Simulation summary

* Ag3NbS4 (P-43m): r²SCAN+rVV10 conduction-band density-of-states effective mass 3.1 mₑ, Nc at 300 K 1.3e+20 cm^-3, spacing of the two lowest CBs 0.31 eV, effective mass (holes) 0.83 mₑ, hole DOS effective mass 2.1 mₑ, valence-band effective DOS at 300 K 7.9e+19 cm^-3